CaAl2GeO6 (R-3) by r2SCAN -> field gradient Vzz (Ca) -4.81 ×10²¹ V/m², field gradient's asymmetry (Ca) 0.00, quadrupole coupling size (Ca) 4.74 MHz, highest NQR line (Ca) 1.02 MHz, field gradient Vzz (Al) 1.27 ×10²¹ V/m², field gradient's asymmetry (Al) 0.00
Tl₃YAc₂Te₆ (thallium yttrium actinium telluride) (C2/m, monoclinic) by r²SCAN+rVV10 -> field gradient Vzz (Y) 0.86 ×10²¹ V/m², field gradient's asymmetry (Y) 0.73, field gradient Vzz (Ac) 4.28 ×10²¹ V/m², field gradient's asymmetry (Ac) 0.32
Ta₂FeB₂ (tantalum iron boride) (Cmmm, orthorhombic) by r2SCAN -> field gradient Vzz (Ta) -5.99 ×10²¹ V/m², field gradient's asymmetry (Ta) 0.57, quadrupole coupling size (Ta) 459 MHz, highest NQR line (Ta) 94.9 MHz, field gradient Vzz (Fe) -1.00 ×10²¹ V/m², field gradient's asymmetry (Fe) 0.73
Fe-Co compound FeCo₅ (Cmmm, orthorhombic) by r2SCAN -> field gradient Vzz (Fe) -0.24 ×10²¹ V/m², field gradient's asymmetry (Fe) 0.16
Ba-Ag-In compound BaAg₆In₁₂ (R3̄m, rhombohedral) by r2SCAN -> field gradient Vzz (Ba) -5.93 ×10²¹ V/m², field gradient's asymmetry (Ba) 0.00, quadrupole coupling size (Ba) 33.8 MHz, highest NQR line (Ba) 16.9 MHz
Sr-Ag-Al compound SrAg₅Al₂ (Immm, orthorhombic) by r2SCAN -> field gradient Vzz (Sr) -3.53 ×10²¹ V/m², field gradient's asymmetry (Sr) 0.34, quadrupole coupling size (Sr) 26.1 MHz, highest NQR line (Sr) 4.30 MHz, field gradient Vzz (Al) -1.94 ×10²¹ V/m², field gradient's asymmetry (Al) 0.93
Ba₂RuN₃ (barium ruthenium nitride) (Cmce, orthorhombic) by r2SCAN -> field gradient Vzz (Ru) -5.88 ×10²¹ V/m², field gradient's asymmetry (Ru) 0.80, quadrupole coupling size (Ru) 65.4 MHz, highest NQR line (Ru) 17.9 MHz
CrSrTeO₆ (P312, trigonal) by r2SCAN -> field gradient Vzz (Sr) -5.10 ×10²¹ V/m², field gradient's asymmetry (Sr) 0.65, quadrupole coupling size (Sr) 37.6 MHz, highest NQR line (Sr) 6.05 MHz, field gradient Vzz (Cr) -8.47 ×10²¹ V/m², field gradient's asymmetry (Cr) 0.09
Mn₄Ge₂CN (P3̄m1, trigonal) by r2SCAN -> field gradient Vzz (N) 0.37 ×10²¹ V/m², field gradient's asymmetry (N) 0.63, quadrupole coupling size (N) 0.183 MHz, highest NQR line (N) 0.166 MHz
Cs2CdF4 (I4/mmm) by r2SCAN -> field gradient Vzz (Cs) -1.87 ×10²¹ V/m², field gradient's asymmetry (Cs) 0.00, quadrupole coupling size (Cs) 0.155 MHz, highest NQR line (Cs) 0.033 MHz, field gradient Vzz (Cd) -4.25 ×10²¹ V/m², field gradient's asymmetry (Cd) 0.00
potassium tetrafluoroferrate(III) (KFeF₄) (Cmcm, orthorhombic) by r²SCAN+U -> field gradient Vzz (K) -1.67 ×10²¹ V/m², field gradient's asymmetry (K) 0.91, quadrupole coupling size (K) 2.44 MHz, highest NQR line (K) 1.38 MHz, field gradient Vzz (Fe) -7.35 ×10²¹ V/m², field gradient's asymmetry (Fe) 0.01
RbTbSe₂ (rubidium terbium selenide) (R3̄m, rhombohedral) by r²SCAN+rVV10 -> field gradient Vzz (Rb) -5.43 ×10²¹ V/m², field gradient's asymmetry (Rb) 0.00, quadrupole coupling size (Rb) 17.5 MHz, highest NQR line (Rb) 8.76 MHz, field gradient Vzz (Se) -0.136 ×10²¹ V/m², field gradient's asymmetry (Se) 0.00
Pd-Zn-Al compound Pd₂Zn₃Al (C2/c, monoclinic) by r2SCAN -> field gradient Vzz (Pd) -4.21 ×10²¹ V/m², field gradient's asymmetry (Pd) 0.14, quadrupole coupling size (Pd) 67.2 MHz, highest NQR line (Pd) 20.1 MHz, field gradient Vzz (Al) -0.57 ×10²¹ V/m², field gradient's asymmetry (Al) 0.22
Ag₃Bi₃ZrSe₈ (silver bismuth zirconium selenide) (R3̄m, rhombohedral) by r²SCAN+rVV10 -> field gradient Vzz (Ag) -0.79 ×10²¹ V/m², field gradient's asymmetry (Ag) 0.23, field gradient Vzz (Bi) -3.42 ×10²¹ V/m², field gradient's asymmetry (Bi) 0.51, quadrupole coupling size (Bi) 34.9 MHz, highest NQR line (Bi) 5.70 MHz
FeAs₂O₆ (C2/m, monoclinic) by r²SCAN+U -> field gradient Vzz (Fe) 20.3 ×10²¹ V/m², field gradient's asymmetry (Fe) 0.03, field gradient Vzz (As) 2.06 ×10²¹ V/m², field gradient's asymmetry (As) 0.31, quadrupole coupling size (As) 15.5 MHz, highest NQR line (As) 7.87 MHz
ScBaHS₂ (P4/mmm, tetragonal) by r2SCAN -> field gradient Vzz (Ba) -0.96 ×10²¹ V/m², field gradient's asymmetry (Ba) 0.00, quadrupole coupling size (Ba) 5.47 MHz, highest NQR line (Ba) 2.74 MHz, field gradient Vzz (Sc) 1.48 ×10²¹ V/m², field gradient's asymmetry (Sc) 0.00